Simulation summary

Calculations on wurtzite AlAs (10$\bar{1}$0) (3.5 Å thick film) with DFT (r2SCAN) yield a mean distance to the nearest neighbour of 2.384 Å, a distance between the film's outermost nuclei of 1.656 Å and a shortest distance between two atoms of 2.384 Å.

Calculations on a neutral Nb vacancy in a sheet of niobium tungsten sulfide NbWS$_4$ (36-atom cell, μ$_i$ = μ$_i$(pure element)) with PET-OMAD-S (machine-learned potential) yield a defect formation energy of 7.29 eV.

Calculations on a substitutional Sn impurity at the Si site (site 1 of 6) in ordered Ge$_{0.625}$Si$_{0.375}$ (P3m1) (on 1 of 18 sublattice sites) with DFT-PBEsol yield a lattice constant a of 3.958 Å, a lattice constant c of 25.99 Å, a mean distance from the doped site to its 4 nearest neighbours of 2.568 Å and a change in volume per atom of 1.216 %.

Calculations on a 2D sheet of ZrHfSeS$_3$ with DFT-PBEsol yield a mean distance to the nearest neighbour of 2.553 Å, a height between the outermost atoms of 3.060 Å, a lattice constant a of 3.645 Å, a lattice constant b of 6.299 Å, a mean distance from S to its 3 nearest neighbours of 2.539 Å and a mean distance from Se to its 3 nearest neighbours of 2.670 Å.